We ran rev-vdW-DF2 on B in place of one Ir atom in the top plane of the Ir(100) surface (B relaxes off the site) (remark: the real surface reconstructs, unlike this one) and found that its signed vertical distance of B above the clean slab's top atoms is 0.43 Å, its B displacement from the ideal lattice site is 1.96 Å, its shortest d(B–Ir) is 2.03 Å, its net charge on boron (Bader partitioning) is 0.30 e and its largest shift in a host atom's position is 0.14 Å.
We ran rev-vdW-DF2 on B substituting for one Si atom at a depth of 4.1 Å in Si-terminated NbSi₂(101̄2) and found that its signed vertical distance of B above the clean slab's top atoms is -4.13 Å, its B displacement from the ideal lattice site is 0.00 Å, its shortest d(B–Si) is 2.43 Å, its shortest d(B–Nb) is 2.45 Å, its net charge on boron (Bader partitioning) is -0.72 e and its largest shift in a host atom's position is 0.14 Å.
We ran rev-vdW-DF2 on atomic B on the Rh(111) surface (1.8 B atoms/nm², most stable site) and found that its signed vertical distance of B above the clean slab's top atoms is 1.13 Å, its shortest d(B–Rh) is 1.97 Å and its net charge on boron (Bader partitioning) is 0.40 e.
We ran rev-vdW-DF2 on subsurface interstitial B under the Al-terminated Al3Ta(110) surface (1.4 B atoms/nm², most stable site 2.15 to 5 Å deep) and found that its signed vertical distance of B above the clean slab's top atoms is -5.26 Å, its shortest d(B–Al) is 2.03 Å, its shortest d(B–Ta) is 2.10 Å and its net charge on boron (Bader partitioning) is -2.82 e.
When B_Al in RuAl(110) (Al/Ru-terminated, site depth 2.1 Å) is calculated with rev-vdW-DF2, the signed vertical distance of B above the clean slab's top atoms is -2.33 Å, the B displacement from the ideal lattice site is 0.21 Å, the shortest d(B–Ru) is 2.30 Å, the net charge on boron (Bader partitioning) is -0.08 e and the largest shift in a host atom's position is 0.39 Å.
We ran rev-vdW-DF2 on stepped Ru(101̄5) with one Ru atom at a depth of 3.9 Å replaced by B and found that its signed vertical distance of B above the clean slab's top atoms is -4.04 Å, its B displacement from the ideal lattice site is 0.64 Å, its shortest d(B–Ru) is 2.21 Å, its net charge on boron (Bader partitioning) is -0.08 e and its largest shift in a host atom's position is 0.21 Å.
When B substituting for one Cu atom at a depth of 3.7 Å in Cu(110) is calculated with rev-vdW-DF2 (remark: a whole plane shifted sideways, so it may depend on the slab's size), the signed vertical distance of B above the clean slab's top atoms is -4.17 Å, the B displacement from the ideal lattice site is 0.51 Å, the shortest d(B–Cu) is 2.16 Å, the net charge on boron (Bader partitioning) is -0.25 e and the largest shift in a host atom's position is 0.50 Å.
When the transition state for diffusion of B into the Si-terminated tetragonal MoSi2(112) surface (1.2 B atoms/nm², between its most stable site up to 2.15 Å deep and that 2.15 to 4.3 Å deep) is calculated with rev-vdW-DF2, the signed vertical distance of B above the clean slab's top atoms is -1.44 Å, the shortest d(B–Si) is 1.96 Å, the shortest d(B–Mo) is 2.29 Å and the net charge on boron (Bader partitioning) is -1.47 e.
We ran rev-vdW-DF2 on one boron atom incorporated on the silicon sublattice of ScSi at 0.4 Å below the scandium-terminated (010) face (axes c < a < b) (remark: run without spin, though it may be magnetic) and found that its signed vertical distance of B above the clean slab's top atoms is -0.78 Å, its B displacement from the ideal lattice site is 0.38 Å, its shortest d(B–Si) is 2.16 Å, its net charge on boron (Bader partitioning) is -1.73 e and its largest shift in a host atom's position is 0.16 Å.